When the reaction SiHCl3* → SiHCl2* + Cl* on Si-terminated NiSi2(111) precovered with 5.2 CH2CHCH2 per nm² (1.15 nm² cell) is calculated with harmonic transition-state theory on rev-vdW-DF2 (remark: this method missed its lab check on clean surfaces' barriers; the layer has a lower arrangement that the search missed; the surface itself rearranges; the search may have missed a lower arrangement of the layer; the barrier may be too low, as DFT didn't follow the whole path), the log10 γ (reaction probability per gas-phase collision with the surface, no blocking by the layer, 300 °C) is -18.3.
We ran HISS on the Hf_Si point defect near the HfO$_2$/Si(001) interface (1.3 Å into the Si from interface 2, the lower (001) face of Si against HfO2, at a site bonded to 4 Si) (remark: one site in one model; includes a wider rearrangement of the stack; not converged with the cell's size; its depth differs with its charge) and found that its ε(+2/0) − E$_{VBM}$, Si is 0.78 eV.
When substitutional cadmium (Cd$_{C}$) in diamond (carbon) (charge -1, spin 1/2, about C3v symmetry, nucleus: Cd with 12 C at 1.90 to 2.60 Å, part of the defect, 1.94 Å from the atom with the most spin) is calculated with r2SCAN on HSE06 geometries, the ∫(ρ↑ − ρ↓) dV over the atom's Voronoi cell is 0.115 electrons.
We ran DD-PBE0 on HSE06 geometries on Bi on Al's site in alpha-Al2O3 (R-3c) (charge -1, spin 1/2, about C3 symmetry, nucleus: O with 3 Al at 1.80 to 1.91 Å, 2.6 Å from the atom with the most spin, mean of 3 alike) and found that its ¹⁷O hyperfine coupling (A$_{xx}$ + A$_{yy}$ + A$_{zz}$)/3 is -54.7 MHz, its electron–nuclear dipolar coupling constant T for ¹⁷O (A∥ = A$_{iso}$ + 2T) is -7.25 MHz, its ¹⁷O quadrupole coupling constant is 3.10 MHz and its ∫(ρ↑ − ρ↓) dV over the atom's Voronoi cell is 0.059 electrons.